With r2SCAN, we obtain for a nearest-neighbor Al_La–N_O pair in A-type lanthanum sesquioxide (charge -1, at a 4-fold site of O, C1 but nearly Cs symmetry) a bond length N-Al (at the defect) of 1.863 Å, a mean distance from Al to 3 O neighbours (for the defect's Al) of 1.825 Å and a net spin moment of 0 μB. With r2SCAN, we obtain for a nearest-neighbor Al_Ge–N_Ge pair in diamond-cubic germanium (at the measured lattice, charge -2, Cs symmetry) (remark: the cell may be too small) a bond length N-Al (at the defect, 64-site cell, one k-point) of 1.877 Å and a net spin moment of 0 μB.